DFT results

gaseous Si(CF3)2, name: bis(trifluoromethyl)silicon; ωB97M-V//ωB97X-D3(BJ) (remark: not checked against measurements); ionisation energy (vertical): 10.46 eV; IE_ad (rearranged cation structure): 7.88 eV; vertical first electron affinity: 1.93 eV; VDE of the anion: 2.45 eV